α-cristobalite SiO2(101) with 4.9 single silanols per nm², loss peak (mostly the antisymmetric deformation of CH3 bonded to Si) in the infrared difference spectrum (after less before, reacting groups only, field normal to the surface, 20 cm-1 line width) of the step O-SiMe3* + GaMe3 → O-GaMe2* + SiMe4 (earlier: SiMe3(NMe2) binds at O-H and loses NMe2 as HNMe2), 1.6 nm² cell
functional: r2SCAN+rVV10
remark: such values missed their lab check in r2SCAN+rVV10; the product may have lower forms
harmonic vibrational frequency: 1466 cm^-1